Simulation summary

Q: What does r²SCAN+rVV10 give for hexagonal antiperovskite Ba3SbN (space group P63/mmc)?
A: The nearest neighbours (Ba–N) is 2.67 Å and the nearest neighbours (Ba–Sb) is 3.77 Å.

Q: What does DFT (r2SCAN) give for Sc6SnS3 (space group P21/m)?
A: The nearest neighbours (Sc–S) is 2.49 Å and the nearest neighbours (Sc–Sn) is 2.96 Å.

Task: estimate the r²SCAN+rVV10 result for Cs3KPu2Br9 (space group C2/m).
Answer: nearest neighbours (Pu–Br) 2.85 Å, nearest neighbours (K–Br) 3.08 Å and nearest neighbours (Cs–Br) 3.74 Å

Q: What does DFT (r2SCAN) give for LaY5Al6 (space group Immm)?
A: The nearest neighbours (Y–Al) is 3.06 Å and the nearest neighbours (La–Al) is 3.24 Å.

Task: estimate the DFT (r2SCAN) result for Ba2Au4Zn3Ge (space group P-4m2).
Answer: nearest neighbours (Au–Zn) 2.64 Å, nearest neighbours (Au–Ge) 2.66 Å and nearest neighbours (Ba–Au) 3.47 Å

Q: What does r²SCAN+rVV10 give for La5P4S (space group Immm)?
A: The nearest neighbours (La–P) is 2.95 Å and the nearest neighbours (La–S) is 3.00 Å.

Q: What does r²SCAN+U give for La16Ni8O33 (space group I-4)?
A: The nearest neighbours (Ni–O) is 1.94 Å and the nearest neighbours (La–O) is 2.33 Å.

Q: What does DFT (r2SCAN) give for Nb2CSb MAX phase (space group P63/mmc)?
A: The nearest neighbours (Nb–C) is 2.24 Å and the nearest neighbours (Nb–Sb) is 2.89 Å.

Q: What does r²SCAN+U+rVV10 give for Fr2NaMoCl6 (space group Fm-3m)?
A: The nearest neighbours (Mo–Cl) is 2.48 Å, the nearest neighbours (Na–Cl) is 2.75 Å and the nearest neighbours (Fr–Cl) is 3.70 Å.

Q: What does r²SCAN+rVV10 give for SbAsP2 (space group Cm)?
A: The nearest neighbours (P–P) is 2.20 Å, the nearest neighbours (As–P) is 2.40 Å and the nearest neighbours (Sb–P) is 2.55 Å.

Q: What does r²SCAN+rVV10 give for RbSrPuCl6 (space group P-31c)?
A: The nearest neighbours (Pu–Cl) is 2.73 Å, the nearest neighbours (Sr–Cl) is 2.88 Å and the nearest neighbours (Rb–Cl) is 3.25 Å.

Q: What does DFT (r2SCAN) give for Rb10Au4Se (space group R-3m)?
A: The nearest neighbours (Rb–Se) is 3.46 Å and the nearest neighbours (Rb–Au) is 3.55 Å.

Q: What does DFT (r2SCAN) give for BaAuZn (space group P63/mmc)?
A: The nearest neighbours (Au–Zn) is 2.67 Å and the nearest neighbours (Ba–Au) is 3.49 Å.

Task: estimate the DFT (r2SCAN) result for Cu2InS3 (space group Fdd2).
Answer: nearest neighbours (Cu–S) 2.27 Å and nearest neighbours (In–S) 2.46 Å

Q: What does DFT (r2SCAN) give for K4RhO4 (space group C2/m)?
A: The nearest neighbours (Rh–O) is 1.91 Å and the nearest neighbours (K–O) is 2.64 Å.

Q: What does DFT (r2SCAN) give for full-Heusler Co2MnAl?
A: The nearest neighbours (Co–Al) is 2.45 Å and the nearest neighbours (Co–Mn) is 2.45 Å.